Calculated properties

Crystal	Space group	System	Theory	Remark	Result
interstitial O near the interfaces of the Si(001)/SiO2/HfO2 stack	-	Δz = 0.6 Å into Si from interface 1 (top (001) face, Si against SiO2), 2 Si bonded in the 0 state, 2 Si in the -2 state	HSE06	one site in one model; one charge is only metastable; its rebonding leaves an atom further out short of a bond; the defect moves or rebonds away from this site; not converged with the cell's size; its depth differs with its charge; this method missed its lab check; includes rebonding	vertical transition level relative to the Si valence band maximum, q = -1 → 0 0.57 eV; reorganization energy in the final charge state, q = -1 → 0 3.00 eV; mass-weighted distortion ΔQ (0/-1) 13.6 amu^½ Å
gaseous Ti(NEtMe)	-	name: (ethylmethylamido)titanium	G0W0@ωB97X-D3(BJ)//ωB97X-D3(BJ)	not checked against measurements; a ground state's spin is unsure	BE of occupied level 1 (levels counted from the highest, degeneracies grouped) 6.1 eV; BE of occupied level 2 (levels counted from the highest, degeneracies grouped) 6.6 eV; BE of occupied level 3 (levels counted from the highest, degeneracies grouped) 7.1 eV; BE of occupied level 4 (levels counted from the highest, degeneracies grouped) 8.0 eV; BE of occupied level 5 (levels counted from the highest, degeneracies grouped) 10.7 eV; BE of occupied level 6 (levels counted from the highest, degeneracies grouped) 12.3 eV
Pt	Fm-3m	N_i at the 1/2⟨110⟩ 60° dislocation, b = 1/2⟨110⟩, line direction ⟨110⟩, slip plane (111), defect spacing of 8.3 Å along the line	PBEsol	the same calculation in r2SCAN missed its lab check in other metals	defect–dislocation binding energy, positive for attraction 0.86 eV
IrSi	Pnma	Li atom occupying an Ir lattice site (LiIr)	r2SCAN	not checked against measurements	Li impurity formation energy, referenced to bulk Li and bulk Ir 0.49 eV
beta-Si3N4	-	C–Ti defect pair (CSi–TiSi), charge -1, spin 1/2, about Cs symmetry, nucleus: Si with 4 N at 1.73 to 1.74 Å, 4.74 Å from the atom with the most spin	DD-PBE0 on HSE06 geometries	the isotropic part lacks core polarization	isotropic part of the ²⁹Si hyperfine tensor -3.76 MHz; axial spin-dipolar term b of the ²⁹Si A-tensor (A∥ = a_iso + 2b) -0.35 MHz
the aqueous oxidation of the Si-Si bond of Si(SiH3)F2-SiH3 (a cluster model of silicon) by H2O2	-	1 further explicit water, etchant at 1 mol/L, multistep oxidation	LC-ωPBE-D3(BJ)/SMD//B3LYP-D4	this method missed its lab check; a structure keeps a stray imaginary mode	free energy of transition state 3 relative to the isolated reactants, Si-O bond forming while the Si-Si and O-O bonds break with H transfer, 25 °C 87.2 kJ mol⁻¹
amorphous InGaZnO4 with a surface OH density of 6.9 nm⁻²	-	band of the bend of OH bonded to two Zn (mixed with the bend of OH bonded to Ga and In; the lower in wavenumber of 2 such; one mode per cell) at the reacting site after the step O-SiH3* + H2O → O-SiH2(OH)* + H2 (earlier: SiH3(NiPr2) binds at O-H and loses NiPr2 as HNiPr2), 1.2 nm² per periodic cell	PBEsol	such values missed their lab check in r2SCAN+rVV10; one small patch, and a learned potential made the glass; the product may have lower forms	wave number (harmonic) 729 1/cm
NiSi	Pnma	randomly distributed substitutional S on Si sites, concentration 12% on the silicon sublattice, 6.2 per 100 sites overall	PBEsol	-	r.m.s. atomic displacement √⟨u²⟩ relative to the lattice sites 0.05 Å; peak principal strain w.r.t. the perfect crystal of equal volume, any cell, error up to 2 percentage points 1.6 %
amorphous indium-zinc oxide (1:2 In:Zn)	-	O atom (bonded to 1 In and 3 Zn; 2.72 Å from the defect) at an O vacancy holding two H (charge 0; as two H on metals; the missing O was bonded to 1 In and 3 Zn; nearest metals Zn at 1.9 Å, Zn at 2.0 Å, In at 2.1 Å, Zn at 2.7 Å and Zn at 2.9 Å)	LAK on r2SCAN geometries	such values missed their lab check; a learned potential made the glass	C_Q (e²qQ/h) of ¹⁷O -3.04 MHz
monoclinic HfO2	P21/c	Mg on Hf's site next to W on Hf's site, charge -1, spin 1/2, about C1 symmetry, nucleus: W with 7 O at 1.86 to 2.22 Å, part of the defect and with the most spin	PBEsol on HSE06 geometries	-	net spin within the atom's Voronoi cell 0.690 electrons
amorphous 1:3:2 indium-gallium-zinc oxide	-	Ga atom (neighbours O at 1.89, 1.95, 2.01 and 2.14 Å; H at 1.58 Å; nearest metal Ga at 2.81 Å; 1.58 Å from the defect) at an O vacancy with one H 3.6 Å away (charge -1; as H on metal; the missing O was bonded to 1 Ga and 3 Zn; the metals nearest to the vacant site are Zn at 1.2 Å, Ga at 1.6 Å, Zn at 2.4 Å, Ga at 3.0 Å and Ga at 3.5 Å)	r2SCAN	not checked against measurements; a learned potential made the glass; metals trap two of the electrons, and in HSE06 such forms are almost never as stable as charge +1; without the cell's charged background, about 0.2 eV higher per unit of positive charge; with the core hole its sign may differ	initial-state Ga 1s binding energy relative to the average for gallium in the defect-free film 0.13 eV; initial-state Ga 1s core-level binding energy shift relative to the same atom in the defect-free structure 0.35 eV
Si3H8 adsorbed on Si-terminated NiSi2(111) precovered with 7.8 CO per nm²	-	1.15 nm² cell	rev-vdW-DF2	the surface itself rearranges; the layer rearranges into a lower form than its reference; an adsorbed state may be short-lived; the layer has a lower arrangement that the search missed; the layer is metastable	maximum Si-H bond length within the adsorbate 1.51 Å; internal Si-Si bond length of the adsorbate 2.35 Å